{"formula": "rhombohedral Ag2CaLi2Sb2", "sg": "No. 166", "case": "in the Li2CaAg2As2 lattice", "xc": "r2SCAN meta-GGA", "mean NN distance [Å]": 2.725, "average of the 10 shortest interatomic distances from the Sb site [Å]": 2.883}
{"formula": "PbBi2HfO6", "sg": "R3", "case": "on the lattice of CaBi2HfO6", "xc": "r2SCAN meta-GGA", "mean NN distance [Å]": 2.155, "average of the 6 shortest interatomic distances from the Pb site [Å]": 2.501}
{"formula": "tetragonal Cu2Ba2AsSbF2", "sg": "No. 99", "case": "+2.4% biaxial strain parallel to (001), zero out-of-plane strain", "xc": "r2SCAN meta-GGA", "mean NN distance [Å]": 2.599, "shortest F nearest-neighbour distance [Å]": 2.667, "maximum distance from F to its first-shell neighbors [Å]": 2.695}
{"formula": "monoclinic ordered Hf0.5Ti0.5S1.5Se0.5", "sg": "No. 6", "case": "+1.5% biaxial strain parallel to (100), zero out-of-plane strain", "xc": "HSE06+D3", "mean NN distance [Å]": 2.477, "shortest S nearest-neighbour distance [Å]": 2.449, "maximum distance from S to its first-shell neighbors [Å]": 2.531}
{"formula": "B2 RuTi", "sg": "No. 221", "case": "sheared by +2.25% between the [110] and [001] axes", "xc": "r2SCAN meta-GGA", "mean NN distance [Å]": 2.630, "shortest Ru nearest-neighbour distance [Å]": 2.630, "maximum distance from Ru to its first-shell neighbors [Å]": 2.687}
{"formula": "beta-Li3TaO4", "sg": "C2/c", "case": "-3% uniaxial strain along [100], other dimensions held", "xc": "HSE06 hybrid DFT", "mean NN distance [Å]": 1.959, "shortest Li nearest-neighbour distance [Å]": 1.997, "maximum distance from Li to its first-shell neighbors [Å]": 2.222}
{"formula": "trigonal Mg3Pb3SSe5", "sg": "No. 156", "case": "sheared by +3% between the [0001] and [1-100] axes", "xc": "HSE06 hybrid DFT", "mean NN distance [Å]": 2.797, "shortest Pb nearest-neighbour distance [Å]": 2.943, "maximum distance from Pb to its first-shell neighbors [Å]": 3.083}
{"formula": "InAlB2P4", "sg": "P3m1", "case": "-4.5% biaxial strain in the (0001) plane, other dimensions held", "xc": "r2SCAN meta-GGA", "mean NN distance [Å]": 2.090, "shortest B nearest-neighbour distance [Å]": 1.936, "maximum distance from B to its first-shell neighbors [Å]": 2.065}
{"formula": "tetragonal Nb2SrLi2O7", "sg": "No. 139", "case": "+1% biaxial strain parallel to (001), zero out-of-plane strain", "xc": "HSE06 hybrid DFT", "mean NN distance [Å]": 2.033, "shortest Li nearest-neighbour distance [Å]": 2.078, "maximum distance from Li to its first-shell neighbors [Å]": 2.078}
{"formula": "orthorhombic PbHgCu2S2Se2", "sg": "No. 42", "case": "in the Cu2HgGeS2Se2 lattice", "xc": "r2SCAN meta-GGA", "mean NN distance [Å]": 2.327, "average of the 4 shortest interatomic distances from the Pb site [Å]": 2.575}
{"formula": "Fe3Pd2Ni", "sg": "Imma", "case": "+1.6% biaxial strain in the (001) plane, other dimensions held", "xc": "DFT (PBEsol)", "mean NN distance [Å]": 2.552, "shortest Fe nearest-neighbour distance [Å]": 2.506, "maximum distance from Fe to its first-shell neighbors [Å]": 2.762}
{"formula": "cubic InCoFeTi", "sg": "No. 216", "case": "in the TiFeCoAl lattice", "xc": "DFT (PBEsol)", "mean NN distance [Å]": 2.484, "average of the 8 shortest interatomic distances from the In site [Å]": 2.484}
{"formula": "orthorhombic Lu2Ba2O5", "sg": "No. 46", "case": "+1.5% biaxial strain parallel to (100), zero out-of-plane strain", "xc": "r2SCAN meta-GGA", "mean NN distance [Å]": 2.273, "shortest Ba nearest-neighbour distance [Å]": 2.680, "maximum distance from Ba to its first-shell neighbors [Å]": 3.006}
{"formula": "tetragonal NbTiN", "sg": "No. 129", "case": "in the ZrNbN lattice", "xc": "r2SCAN meta-GGA", "mean NN distance [Å]": 2.045, "average of the 5 shortest interatomic distances from the Ti site [Å]": 2.286}
{"formula": "orthorhombic Ni2RhCr", "sg": "No. 22", "case": "+2.4% biaxial strain parallel to (001), zero out-of-plane strain", "xc": "r2SCAN meta-GGA", "mean NN distance [Å]": 2.598, "shortest Cr nearest-neighbour distance [Å]": 2.595, "maximum distance from Cr to its first-shell neighbors [Å]": 2.616}
{"formula": "tetragonal Al2Ni5Mg", "sg": "No. 139", "case": "in the MgPt5Al2 lattice", "xc": "r2SCAN meta-GGA", "mean NN distance [Å]": 2.624, "average of the 12 shortest interatomic distances from the Ni site [Å]": 2.789}
{"formula": "trigonal SnZrSe2Te2", "sg": "No. 164", "case": "in the ZrPtSe2Te2 lattice", "xc": "r2SCAN+rVV10", "mean NN distance [Å]": 2.779, "average of the 6 shortest interatomic distances from the Sn site [Å]": 2.700}
{"formula": "Rb2MgBr2Cl2", "sg": "I4/mmm", "case": "on the lattice of Cs2MgBr2Cl2", "xc": "HSE06 hybrid DFT", "mean NN distance [Å]": 2.882, "average of the 9 shortest interatomic distances from the Rb site [Å]": 3.629}
{"formula": "HfNbCGe", "sg": "P-3m1", "case": "+2.4% biaxial strain in the (11-20) plane, other dimensions held", "xc": "r2SCAN meta-GGA", "mean NN distance [Å]": 2.393, "shortest Ge nearest-neighbour distance [Å]": 2.812, "maximum distance from Ge to its first-shell neighbors [Å]": 2.893}
{"formula": "LaGaAsBi", "sg": "C2221", "case": "on the lattice of LaGaSbBi", "xc": "r2SCAN meta-GGA", "mean NN distance [Å]": 2.948, "average of the 2 shortest interatomic distances from the As site [Å]": 2.663}
{"formula": "orthorhombic ordered Ta0.5Nb0.5N", "sg": "No. 44", "case": "-3% biaxial strain parallel to (001), zero out-of-plane strain", "xc": "DFT (PBEsol)", "mean NN distance [Å]": 2.155, "shortest N nearest-neighbour distance [Å]": 2.151, "maximum distance from N to its first-shell neighbors [Å]": 2.223}
{"formula": "orthorhombic Mo13Zr3", "sg": "No. 38", "case": "in the V3Mo13 lattice", "xc": "r2SCAN meta-GGA", "mean NN distance [Å]": 2.663, "mean first-shell distance ⟨R⟩ for the Zr site [Å]": 2.799}
{"formula": "Y2GaInN4", "sg": "Cmmm", "xc": "HSE06 hybrid DFT", "remark": "doubtful: the cell's symmetry or starting geometry may have kept it from a lower structure", "mean NN distance [Å]": 2.165, "a [Å]": 6.827, "unit cell dimension b [Å]": 9.198, "c-axis lattice parameter [Å]": 3.385}
{"formula": "tetragonal Ba2OTe", "sg": "No. 129", "case": "-3% biaxial strain parallel to (001)", "xc": "HSE06 hybrid DFT", "remark": "doubtful: two programs disagree under PBEsol", "mean NN distance [Å]": 2.753, "shortest Ba nearest-neighbour distance [Å]": 2.449}
{"formula": "tetragonal Pb2Zn3S4Se", "sg": "No. 119", "case": "in the Zn3Hg2S4Se lattice", "xc": "r2SCAN meta-GGA", "mean NN distance [Å]": 2.415, "average of the 4 shortest interatomic distances from the Pb site [Å]": 2.751}
{"formula": "In3Ga3PSb5", "sg": "Pmm2", "case": "-3.6% biaxial strain in the (001) plane, other dimensions held", "xc": "r2SCAN meta-GGA", "mean NN distance [Å]": 2.748, "shortest Sb nearest-neighbour distance [Å]": 2.632, "maximum distance from Sb to its first-shell neighbors [Å]": 3.591}
{"formula": "BaSn2Te3", "sg": "P-3m1", "case": "+2.4% uniaxial strain along [0001], other dimensions held", "xc": "HSE06 hybrid DFT", "mean NN distance [Å]": 3.290, "shortest Te nearest-neighbour distance [Å]": 3.245, "maximum distance from Te to its first-shell neighbors [Å]": 3.489}
{"formula": "Cd2GaBiO6", "sg": "R3", "case": "on the lattice of Mg2GaBiO6", "xc": "DFT (PBEsol)", "mean NN distance [Å]": 1.969, "average of the 6 shortest interatomic distances from the Cd site [Å]": 2.277}
{"formula": "α-GeSe", "sg": "No. 62", "case": "+1.5% uniaxial deformation along [010], cell otherwise fixed", "xc": "r2SCAN+rVV10", "mean NN distance [Å]": 2.553, "shortest Se nearest-neighbour distance [Å]": 2.553, "maximum distance from Se to its first-shell neighbors [Å]": 2.577}
{"formula": "SnBi2ZrO6", "sg": "R3", "case": "+4.5% shear strain between [0001] and [1-100]", "xc": "HSE06 hybrid DFT", "mean NN distance [Å]": 2.147, "shortest Sn nearest-neighbour distance [Å]": 2.283, "maximum distance from Sn to its first-shell neighbors [Å]": 2.732}
{"formula": "monoclinic Pd8PtCo2", "sg": "No. 12", "case": "in the Co2PtNi8 lattice", "xc": "r2SCAN meta-GGA", "mean NN distance [Å]": 2.430, "average of the 12 shortest interatomic distances from the Pd site [Å]": 2.507}
{"formula": "Dy2O3", "sg": "P-3m1", "case": "on the lattice of Pm2O3", "xc": "DFT (PBEsol)", "mean NN distance [Å]": 2.341, "average of the 7 shortest interatomic distances from the Dy site [Å]": 2.437}